Computed values

trigonal ZrSrTeO6 (P312, No. 149); r²SCAN; shear modulus of elasticity 44 GPa; Young's modulus (Y) 114 GPa
tetragonal AlPt5Hf (P4/mmm, No. 123); r²SCAN; magnetization M 0.00 μ_B/atom
orthorhombic GaNb4C2 (Cmcm, No. 63); PBEsol; density 8.08 g/cm^3; signed distance to the hull of all other phases (positive above) 29 meV atom⁻¹; D(EF) 0.44 per eV per atom
rock-salt ZrC (Fm-3m), (100) surface, slab: large; r²SCAN; adsorption energy E_ads of F at the r2SCAN level -0.818 eV
monoclinic TiZr3Sr4O12 (P21, No. 4); r²SCAN; self-trapping energy EST for electrons 0.60 eV; energy of the self-trapped electron level below the conduction band edge 1.54 eV; self-trapping energy EST of an electron polaron on a metal or metalloid atom 0.60 eV
tetragonal Mn4Si7 (P-4c2, No. 116); r²SCAN; enthalpy of formation -0.24 eV atom⁻¹ [experiment: formation enthalpy = -73.7 kcal/mol (tetragonal, 298 K)]
Ta2Ge (I4/mmm), (110) surface; the study of adsorption in HSE06 (starting from r²SCAN's structures); E_ads(O) from HSE06 -2.061 eV
triclinic Hf6Sr24O35Se (P1, No. 1); HSE06; computed bandgap energy 4.49 eV